DFT results

stannite Ag₂ZnSnS₄ by the study of doping limits (r2SCAN, against HSE06's band edges) -> n-type doping limit (E_CBM − E_F) 0.22 eV, p-type dopability limit above the valence band edge 0.06 eV
Ra₂Sn (space group Pnma, no. 62) by the study of doping limits (r2SCAN, against HSE06's band edges) -> n-type doping limit (E_CBM − E_F) -0.86 eV, p-type dopability limit above the valence band edge -0.42 eV
chalcopyrite CdGeP2 (space group I-42d) by the study of doping limits (r2SCAN, against HSE06's band edges) -> n-type doping limit (E_CBM − E_F) 0.011 eV, p-type dopability limit above the valence band edge -0.07 eV
Sb₂TeS₂ (space group R3m, no. 160) by the study of doping limits (r2SCAN+rVV10, against HSE06's band edges) -> n-type doping limit (E_CBM − E_F) 0.51 eV, p-type dopability limit above the valence band edge 0.42 eV, lower of the n-type and p-type doping limits 0.42 eV
SrLa₃MgAlO₈ (space group Amm2, no. 38) by the study of doping limits (r2SCAN, against HSE06's band edges) -> n-type doping limit (E_CBM − E_F) 0.16 eV, p-type dopability limit above the valence band edge 1.69 eV
NaTbSe₂ (space group R3̄m, no. 166) by the study of doping limits (r2SCAN, against HSE06's band edges) -> n-type doping limit (E_CBM − E_F) -0.54 eV, p-type dopability limit above the valence band edge 0.25 eV
olivine-type Mg₂SnSe₄ by the study of doping limits (r2SCAN+rVV10, against HSE06's band edges) -> n-type doping limit (E_CBM − E_F) 0.32 eV, p-type dopability limit above the valence band edge 0.58 eV, lower of the n-type and p-type doping limits 0.32 eV
BaZn(CN₂)₂ (space group Pbca, no. 61) by the study of doping limits (r2SCAN+rVV10, against HSE06's band edges) -> n-type doping limit (E_CBM − E_F) 1.44 eV, p-type dopability limit above the valence band edge 1.02 eV
ordered MgGeAs₁.₅P₀.₅ (space group C2, no. 5) by the study of doping limits (r2SCAN+rVV10, against HSE06's band edges) -> n-type doping limit (E_CBM − E_F) 0.29 eV, p-type dopability limit above the valence band edge 0.20 eV, lower of the n-type and p-type doping limits 0.20 eV
GaP by the study of doping limits (r2SCAN, against HSE06's band edges) -> n-type doping limit (E_CBM − E_F) -0.14 eV
Nd2Mo3O12 (space group C2/c) by the study of doping limits (r2SCAN, against HSE06's band edges) -> n-type doping limit (E_CBM − E_F) 0.35 eV, p-type dopability limit above the valence band edge 2.46 eV
Ag2ZnSiS4 (space group Pc) by the study of doping limits (r2SCAN, against HSE06's band edges) -> n-type doping limit (E_CBM − E_F) 1.17 eV, p-type dopability limit above the valence band edge 0.30 eV, max(n-type doping limit below CBM, p-type doping limit above VBM) 1.17 eV